DFT results

According to SevenNet-l3i5 (machine-learned potential), cubic CuZrF6 [No. 225] has a mean atomic volume of 16.8 Å^3/atom. According to MACE-MPA-0 (machine-learned potential), ZnCdMgS3 [No. 186] has an elastic stiffness constant C44 of 15.82 GPa, a ν_VRH of 0.345, a longitudinal wave velocity of the polycrystalline aggregate of 4.814 km/s, a transverse elastic wave velocity in the polycrystal of 2.339 km/s and a Debye temperature from elastic wave velocities of 274.3 K. At the OFR2 level, WPt4 [I4/m] (-1.2% biaxial strain in the (110) plane) shows a computed electronic band gap of 0.00 eV. At the MACE-MPA-0 (machine-learned potential) level, Cs3GeSb3 [Cm] shows a ΔE_f of -0.35 eV/atom. At the HSE06+D3 level, In5Ga3Se7S [P3m1] (at 0.5 GPa) shows a computed direct gap E_g,dir of 1.298 eV. According to hybrid DFT (HSE06), NbTa2SiC4 [P3m1] has a lowest optical phonon frequency at Γ (imaginary shown as negative) of 71.01 cm^-1. At the TASK level, Y6Ir3CoNi2Zn3 [Imm2] (-2.25% uniaxial strain along [001]) shows a DOS within ~0.4 eV of E_F of 0.582 states/eV per atom. According to DFT (r2SCAN), Sn2Mg2SbPAs2 [No. 1] has a mean atomic volume of 28.5 Å^3/atom. According to evGW0@r2SCAN, downeyite (SeO2) (-3.6% [100] uniaxial strain) has an onset energy of strong light absorption (abs. coeff. 10/μm) of 6.008 eV, a R at 589 nm of 10.66 %, an optical constant n at 589 nm of 1.969, an extinction coefficient at 589 nm of 0.000, an optical constant n at 193 nm of 2.955 and an extinction coefficient at 193 nm of 0.560. In the lab, unstrained SeO2 (P42/mbc) shows a refractive index of 1.76 (at 589 nm). At the DFT (r2SCAN) level, TlTeS [No. 14] shows an average distance from the Tl site to its 5 nearest neighbors of 2.794 Å. At the DFT (LDA) level, SnV [No. 198] (in the VGe lattice) shows a DOS within ~0.2 eV of E_F of 0.525 states/eV per atom. At the DFT (PBEsol) level, CuCo2CrN [No. 123] shows a mean atomic volume of 10.2 Å^3/atom. At the DFT (PBEsol) level, SnZr3HfO10 [No. 160] shows a CBM effective mass of 2.04 mₑ. According to DFT (r2SCAN), CoCr3 [No. 223] (+0.8% [001] uniaxial strain) (remark: doubtful) has an orbital magnetic moment of the most magnetic element of 0.063 Bohr magnetons, a strain-induced change in total energy of 0.999 meV/atom and an applied uniaxial stress (σ > 0 for tension) of 3.545 GPa. According to rev-vdW-DF2, ReTa3S8 [No. 187] (+4.5% equibiaxial strain in (0001)) has a mean atomic volume of 20.5 Å^3/atom. At the r2SCAN+rVV10 level, RhRu5 [No. 12] (-2.4% equibiaxial strain in (001)) shows a DOS within ~0.4 eV of E_F of 0.813 states/eV per atom.